Computed values

1. Ti_2 on H-terminated Si(100)-(2×1), one H per dimer atom, lowest-energy configuration found, surface reaction allowed: r²SCAN+rVV10 (remark: this method missed its lab check; an atom lies within the surface; it reacts with the surface, and a lower structure may well be missing) per-atom dissociation energy of the supported cluster into isolated adatoms 0.40 eV
2. O-covered Mo(110) (0.50 ML, threefold sites, 2×1), surface Mo atom (bonded to 2 O and 10 Mo, and to Cl of the adsorbate; 1.1 Å below the adsorbate-free surface's top heavy atom; one of 2 alike) beside intact adsorbed WCl5, surface concentration Γ = 0.89 nm⁻²: r²SCAN on r²SCAN+rVV10 geometries (remark: partly dissociated, with a bond stretched by over 18%; at best metastable, as a reacted form is lower) ground-state q$_{Bader}$(Mo) 0.69 e, full span of initial-state Mo 3d5/2 XPS shifts within the set of like atoms (highest − lowest) 0.06 eV
3. Ga$_{2}$O$_{3}$ in the amorphous state, Ga atom (bonded to 4 O at 1.82 to 1.89 Å) (the highest in coupling of 4 such), defect-free, melt-quenched sample 8: DFT-r2SCAN (remark: such values missed their lab check; a learned potential made the glass) ⁷¹Ga quadrupolar coupling constant C_Q 18.5 MHz, EFG asymmetry parameter η 0.42
4. zinc-blende ZnTe, Te-site H, q = +1, off-site relaxation to a geometry resembling H_i + neighboring vacancy, w/o free-carrier scattering: r²SCAN + T-matrix and Boltzmann transport (remark: this method missed its lab check on dopants that give free carriers; the defect's scattering is probably a little low) κ$_{lat}$(300 K) at a defect concentration of 1×10¹⁷ cm⁻³ 18.0 W m⁻¹ K⁻¹, phononic thermal conductivity at 300 K with 1 × 10¹⁸ defects per cubic centimeter 17.7 W m⁻¹ K⁻¹, κ$_{L}$ at 300 K with 1 × 10¹⁹ defects/cm³ 14.8 W m⁻¹ K⁻¹, lattice contribution to the thermal conductivity at 300 K with 1 × 10²⁰ defects per cm³ 7.22 W m⁻¹ K⁻¹, lattice thermal conductivity at 300 K for a defect concentration of 1 × 10²¹ cm⁻³ 2.38 W m⁻¹ K⁻¹
5. α-cristobalite SiO$_{2}$(101) with a single-silanol density of 4.9 nm⁻², reaction O-SiH3* + AcOH → O-SiH2(OAc)* + H2 (co-reactant's ligand exchange; following O-H* + SiH3(NiPr2) → O-SiH3* + HNiPr2; the grafted Si is bonded to one O of the surface), simulation cell of area 1.63 nm²: transition-state theory on HSE06-D3(BJ)//r²SCAN+rVV10 with a ωB97M-V cluster correction (remark: r2SCAN+rVV10 missed its lab check on barriers) log10 of the pseudo-first-order rate constant (s⁻¹) for reaction of a free site with the gas at 1 Torr and 100 °C -6.4, log10 of the pseudo-first-order rate constant (s⁻¹) for reaction of a free site with the gas at 1 Torr and 200 °C -5.2, log10 of the pseudo-first-order rate constant (s⁻¹) for reaction of a free site with the gas at 1 Torr and 300 °C -4.4, log10 of the pseudo-first-order rate constant (s⁻¹) for reaction of a free site with the gas at 1 Torr and 400 °C -3.8, log10(k/s⁻¹) from the adsorbed state at 100 °C -5.1, log10(k/s⁻¹) from the adsorbed state at 200 °C -1.7
6. Mo(110)/m-HfO$_{2}$(010)/Mo(110) (+5.6 O/nm²), O atom (bonded to 3 Hf at 2.04 to 2.13 Å; 2.6 Å from the defect's centre; 3.8 Å into the monoclinic HfO2(010) from the electrode's outer plane) at interstitial H (1.6 Å into the monoclinic HfO2(010) from the electrode's outer plane) in a stack: r²SCAN ΔSCF (remark: atoms' shifts narrowly missed their lab check; one small model of the interface) O 1s core-level shift relative to the same atom in the defect-free structure -0.15 eV
7. wurtzite gallium nitride, Si interstitial defect, q = +2, n$_{def}$ = 1 × 10²⁰ cm⁻³, no scattering by free carriers: r²SCAN + T-matrix and Boltzmann transport (remark: this method missed its lab check on dopants that give free carriers; the defect's scattering is probably a little low; its structure depends on the supercell's size) 300 K lattice thermal conductivity k$_{⊥c}$ 107 W m⁻¹ K⁻¹, lattice thermal conductivity along the c axis at 300 K 92.4 W m⁻¹ K⁻¹
8. amorphous Ga-Zn-O with Ga:Zn = 1:2, O atom (bonded to 1 Ga and 3 Zn; 3.13 Å from the defect) at interstitial H (charge -1; as H on metal; nearest metals Zn at 1.6 Å, Zn at 1.7 Å, Zn at 2.9 Å, Zn at 3.1 Å and Ga at 3.2 Å): LAK on r²SCAN geometries (remark: such values missed their lab check; a learned potential made the glass; usually not the lowest form at this charge) ¹⁷O quadrupole coupling constant (C_Q) -2.48 MHz
9. chlorinated α-Al2O3(0001), with 5.1 terminal Cl and 5.1 bridging OH per nm², etch step *AlCl + *OH + HF(g) → *AlCl-F + H2O(g) (HF turning OH into H2O), 1.37 nm² cell: HSE06-D3(BJ)//r²SCAN+rVV10 (remark: not checked against measurements) initial-state adsorption energy E$_{ad}$ (negative for binding) -0.42 eV, ΔE (separated reactants → separated products) -0.02 eV
10. BN (space group F-43m), Be on B's site next to a vacancy of B, in its lowest form at each charge: DFT-HSE06 (remark: the pair may not be bound; not checked against measurements) ΔE^f (q = -2, E$_{F}$ = E$_{v}$, hydrostatic, ΔV/V$_{0}$ = -1.5%) 178 meV, ΔE^f (q = -2, E$_{F}$ = E$_{v}$, hydrostatic, ΔV/V$_{0}$ = +1.5%) -189 meV, E$_{f}$(ε) − E$_{f}$(0) for charge state q = -2 with E$_{F}$ at the VBM, biaxial strain ε = -2% in the (001) plane, most favorable orientation -53 meV, E$_{f}$(ε) − E$_{f}$(0) for charge state q = -2 with E$_{F}$ at the VBM, biaxial strain ε = +2% in the (001) plane, most favorable orientation -894 meV, E$_{form}$(ε = -1%) − E$_{form}$(ε = 0), uniaxial σ ∥ [110], q = -2, E$_{F}$ = E$_{V}$, lowest-energy orientation -65 meV, E$_{form}$(ε = +1%) − E$_{form}$(ε = 0), uniaxial σ ∥ [110], q = -2, E$_{F}$ = E$_{V}$, lowest-energy orientation -260 meV
11. bare monoclinic WO$_{3}$(001) slab, recoil ejection of O from the surface, O recoil perpendicular to and away from the surface, outermost site, 1 O–W surface bond, cell area 1.08 nm², 0 K: r²SCAN molecular dynamics (remark: not checked against measurements) outward E$_{kin}$ of O after escape (estimate for 8.301 eV recoil) 0.26 eV, outward E$_{kin}$ of O after escape (estimate for 11.26 eV recoil) 3.28 eV
12. near-interface N_O in an a-HfO$_{2}$/a-In$_{3}$GaZn$_{2}$O$_{8}$ stack, site with 3 In and 1 Zn neighbors in amorphous In$_{3}$GaZn$_{2}$O$_{8}$, 2.6 Å away from interface 1: TASK (remark: one site in one model; the glass itself may hold the carrier; includes a wider rearrangement of the stack; not converged with the cell's size; its depth differs with its charge; the same calculation in HSE06 missed its lab check) +5/+4 trap level above the valence band edge of amorphous In$_{3}$GaZn$_{2}$O$_{8}$ 0.75 eV, +4/-1 trap level above the valence band edge of amorphous In$_{3}$GaZn$_{2}$O$_{8}$ 0.78 eV
13. adsorbed Co(CH$_{2}$CHCH$_{2}$)(CO)$_{3}$ on CoSi(100) (mixed Co/Si termination, H precoverage 15.4 nm⁻²), A = 1.56 nm²: rev-vdW-DF2 (remark: this method missed its lab check on clean surfaces; an adsorbed state may be short-lived) chemisorption or physisorption energy (negative if bound) -0.80 eV, ΔE$_{ads}$ relative to the clean surface (positive = weaker adsorption) 1.20 eV
14. ordered Ga$_{0.75}$Al$_{0.25}$P (space group P$\bar{4}$3m), Ga-site Be, ordered phase of the alloy: DD-RSH-CAM (remark: this method missed its lab check) most positive stable charge 0.00 e, lowest stable net charge -1 e
15. bixbyite yttrium oxide, Ge–Si defect pair (Ge$_\text{Y}$–Si$_\text{Y}$), charge +1, spin 1/2, on the Y site with 6 O at a mean 2.28 Å and the Y site with 6 O at a mean 2.28 Å, about C1 symmetry, nucleus: O with 3 Y at 2.17 to 2.24 Å, 2.59 Å from the atom with the most spin, the higher in isotropic coupling's size of 2 such: r²SCAN on HSE06 geometries (remark: this charge is never the stable one; in a test radical the isotropic part was over 25% off the all-electron value) isotropic ¹⁷O hyperfine constant A$_{iso}$ -48.8 MHz, A$_{dip}$(¹⁷O) (A∥ = A$_{iso}$ + 2A_dip) -11.5 MHz
16. ZrSiO4 (space group I41/amd), P on Si's site next to a vacancy of O, charge 0, spin 1/2, about Cs symmetry, nucleus: Si with 4 O at 1.63 Å, 3.62 Å from the atom with the most spin: PBEsol on HSE06 geometries ∫(ρ↑ − ρ↓) dV over the atom's Voronoi cell 0.006 electrons
17. transition state of the gas-phase silylation Ni(tmeda)Cl2 + SiH2Cl2 → Ni(SiHCl2)(tmeda)Cl + HCl, triplet path; tmeda: tetramethylethylenediamine: ωB97X-V d(Ni–Cl) of the breaking bond 2.73 Å, MBO(Ni–Cl) for the breaking bond 0.32, d(H–Si) of the breaking bond 2.09 Å, MBO(H–Si) for the breaking bond 0.17, incipient Ni–Si bond distance 2.45 Å, Mayer bond order between the bond-forming Ni and Si atoms 0.73
18. F on O's site in amorphous In-Ga-Zn oxide (In:Ga:Zn = 5:1:3), mean over sites: DFT-r2SCAN (remark: a learned potential made the glass; not checked against measurements; a lower hop is often missed; one hop doesn't show how mobile it is) lowest E$_{m}$ for one F hop, q = +1 1.41 eV
19. Si-terminated tetragonal WSi$_{2}$(112) surface with one Si atom at 4.4 Å depth replaced by Ir: RPBE on rescaled rev-vdW-DF2 geometries (remark: the same calculation in rev-vdW-DF2 missed its lab check on pure metals) substitutional formation energy E$_{form}$ (Ir supplied by solid iridium, Si removed to solid silicon) 2.22 eV
20. ordered Mg$_{0.75}$Cd$_{0.25}$Te (space group P$\bar{4}$3m), Te-site Sb, ordered phase of the alloy: DD-RSH-CAM (remark: this method missed its lab check on levels) emission bandwidth at 300 K for electron capture by a center of charge 0 0.37 eV
21. vapor-phase conversion of SiH(CH$_{3}$)$_{2}$(N(CH$_{3}$)$_{2}$) to SiH$_{2}$(CH$_{3}$)(N(CH$_{3}$)$_{2}$) through ligand exchange with SiH$_{4}$ (coproduct SiH$_{3}$CH$_{3}$): PW6B95-D3(BJ)//ωB97X-D3(BJ) (remark: not checked against measurements) H(products) − H(reactants) at 298 K 5.4 kJ/mol
22. cubic diamond (carbon), Zn interstitial defect: DD-RSH-CAM (remark: a lower state may be missing; this method missed its lab check) (0/2+) charge transition level above the VBM 1.80 eV, (0/2+) charge transition level below the CBM 3.76 eV
23. amorphous Ga-Zn-O with Ga:Zn = 2:1, O atom (bonded to 2 Ga and 1 Zn; 2.45 Å from the defect) at an O vacancy with one H 2.2 Å away (charge -1; as H on metal; the missing O was bonded to 2 Ga and 1 Zn; the metals nearest to the vacant site are Ga at 1.2 Å, Zn at 1.9 Å, Ga at 2.4 Å, Ga at 2.7 Å and Zn at 3.1 Å): DFT-r2SCAN (remark: such values missed their lab check; a learned potential made the glass; metals trap two of the electrons) ¹⁷O quadrupole coupling constant (C_Q) 3.96 MHz, EFG asymmetry parameter η 0.75
24. a-InGaZnO (In:Ga:Zn = 2:3:1), In atom (neighbours O at 2.13, 2.14, 2.15, 2.19, 2.25 and 2.41 Å; nearest metal Ga at 3.15 Å; 2.79 Å from the defect) at interstitial H (charge +1; as a hydroxyl; nearest metals Ga at 2.5 Å, In at 2.6 Å, Zn at 2.7 Å, In at 2.8 Å and Ga at 2.8 Å): HSE06 on r²SCAN geometries (remark: such values missed their lab check, which had only other elements; a learned potential made the glass) ¹¹⁵In C_Q -127 MHz, EFG asymmetry parameter η 0.81
25. gas-phase ion-pair formation e⁻ + La(NMe2)3 → La(NMe2)2⁺ + NMe2⁻ + e⁻: B2GP-PLYP-D3(BJ)//ωB97X-D3(BJ) (remark: not checked against measurements) thermodynamic threshold energy at 0 K 7.57 eV
26. 4H-silicon carbide (space group P6$_{3}$mc), Si-site Nb, 4H, Si(k) site, charge state -1, 2 unpaired electrons, free-carrier scattering neglected, defect concentration 1 × 10²⁰ cm⁻³, directionally averaged: PBEsol (partly with r²SCAN force constants) + T-matrix and Boltzmann transport (remark: the same calculation in r2SCAN missed its lab check on dopants that give free carriers; the defect's scattering is probably a little low; leaves out scattering by the defect's spin or reorientation; rough, as its electronic state depends on the k-points; sensitive to a small gap between the defect's levels) relative decrease in lattice thermal conductivity κ$_{L}$ at 300 K 64 %, additional thermal resistivity at 300 K 4.3 m K/kW
27. bare Cu(100), ordered monolayer of the alkyne C8H6 (R-C≡CH → RCC* + ½ H2, R = phenyl), 3.94 molecules per nm², 2 per cell: rev-vdW-DF2 (remark: not checked against measurements) ΔE$_{rxn}$ per molecule (vs uncoated surface + gas, negative if favourable) -1.43 eV, grafting energy per unit area from the vapour onto the ungrafted surface (negative = favourable) -5.6 eV/nm², surface work function prior to functionalisation 4.84 eV
28. shorted capacitor of wurtzite Al0.67Sc0.33N (0001) on Pt(111) and under Zr-ended ZrN(111), 8 cation planes thick, ordered alloy with zigzag chains of the rarer cation, fcc Pt and rock-salt ZrN strained to fit the film, abrupt single-domain model, polarized away from the top interface: RPBE on r²SCAN+rVV10 geometries (remark: the same calculation in HSE06 missed its lab check) Schottky barrier for electrons Φ$_{Bn}$ (P away from the contact) 0.88 eV, Φ$_{n}$ (P pointing toward the interface) 2.03 eV, hole SBH at the interface on the tail side of the polarization vector 2.16 eV, φ$_{Bp}$ at the interface where P points from the film into the electrode 1.02 eV
29. crystalline BP (F-43m) containing 3.12 C_B impurities per hundred B sites (1.3×10²¹ cm⁻³), periodic dopants in the neutral charge state, lattice vectors of the r2SCAN-relaxed undoped host, spin-orbit effects omitted: HSE06 on r²SCAN geometries (remark: not checked against measurements) VBM shift upon doping, with host-core alignment -0.071 eV, retained spectral weight at the valence band maximum (VBM) 99 %, VBM weight on C 1.1 %, conduction-band shift ΔE$_{c}$ relative to the undoped crystal, aligned at the host cores -0.139 eV, fraction of spectral weight preserved at the conduction band edge 94 %, C contribution to the conduction band minimum 4.2 %
30. an NbOI2-type monolayer of HfOBr2, relaxed from a polar start: DFT-r2SCAN (remark: not checked against measurements; it has no polar well) lattice vector length along the metal-oxygen chain axis 3.937 Å, lattice constant along the halogen-bridged axis 7.723 Å, geometric thickness (between the outermost planes of atomic centers) 3.77 Å, metal dimerisation, long minus short metal-metal distance across the halogen bridges 0.000 Å
31. ZnSnO$_{3}$ in the amorphous state, one H2 molecule: transition-state theory on r²SCAN on r²SCAN+rVV10 geometries (remark: not checked against measurements; a learned potential made the glass; for the intact gas, which may also react with the glass; uncertain by an order of magnitude or more; a real film may be far more permeable; in some cells one of the path's saddles is unconfirmed, so the barrier may be too low, or a lower path may be missing, or the gas reacts beyond the saddle, or the energy may include a settling of the glass) log10 of the permeation coefficient in mol/(m·s·Pa) (low-pressure limit, 25 °C, median of 3 cells) -46.3, log10 of the permeation coefficient in mol/(m·s·Pa) (low-pressure limit, 200 °C, median of 3 cells) -34.3, log10 of the permeation coefficient in mol/(m·s·Pa) (low-pressure limit, 400 °C, median of 3 cells) -28.2
32. zinc-blende gallium phosphide, Zn–Zn defect pair (Zn$_\text{Ga}$–Zn$_\text{Ga}$), charge -1, spin 1/2, about C2v symmetry, nucleus: Ga with 4 P at 2.34 to 2.37 Å, 4.5 Å from the atom with the most spin, mean of 4 alike: DD-PBE0 on HSE06 geometries (remark: probably depends on the cell's size) ∫(ρ↑ − ρ↓) dV over the atom's Voronoi cell 0.000 electrons